Simulation summary

Compound  System  Theory  Remark  Result
gaseous SiF3(NH2)  name: aminotrifluorosilane  B2GP-PLYP-D3(BJ)//ωB97X-D3(BJ)  not checked against measurements; the ion is at best metastable; a dipole-bound anion wouldn't show in this basis  adiabatic electron affinity -0.88 eV
pristine Mo(110) compared to a-SiO2 with a surface OH density of 4.1 per nm²  initial uptake of Mo(C6H6)2 with no inhibitor, at 10 Pa precursor  transition-state theory on rev-vdW-DF2//r2SCAN+rVV10 (no better than guessing on published processes)  this method missed its lab check on sticking probabilities; first steps on ideal surfaces, not a film's selectivity; one patch of a glass that a learned potential made; the limits are for a further step that takes 1 s or no time; the slab has a lower form; this approach missed its lab check on selectivity; uptake on Mo(110) may be too high; uptake on SiO2 may be too low  lower estimate of log10 of the relative uptake rate, Mo(110) vs. SiO2, at T = 150 °C 4.5; lower estimate of log10 of the relative uptake rate, Mo(110) vs. SiO2, at T = 250 °C 4.5; lower estimate of log10 of the relative uptake rate, Mo(110) vs. SiO2, at T = 350 °C 4.4; orders of magnitude by which uptake on Mo(110) is faster than on SiO2 at 150 °C, upper limit 7.9; orders of magnitude by which uptake on Mo(110) is faster than on SiO2 at 250 °C, upper limit 9.8; orders of magnitude by which uptake on Mo(110) is faster than on SiO2 at 350 °C, upper limit 11.1
the reaction Rh(EtCp)(chd)(g) + 57/2 N2O(g) → Rh(s) + 13 CO2(g) + 6 H2(g) + 57/2 N2(g) + 5/2 H2O(g)  chd: 1,3-cyclohexadiene  ωB97M-V with measured sublimation enthalpies  this method missed its lab check  reaction enthalpy at 298 K -86.54 eV
Si(110):F (1 F per top Si)  etch step (*Si)(*SiF)2SiF + HF(g) → (*SiF)2SiF2 + *SiH (HF breaking the Si-Si back bond), cell area 1.25 nm²  HSE06-D3(BJ)//r2SCAN+rVV10 with a CCSD(T) cluster correction  not checked against measurements  energy change on adsorption of the intact reactant (negative if bound) -0.16 eV; energy of the product state with respect to the non-interacting reactants -0.73 eV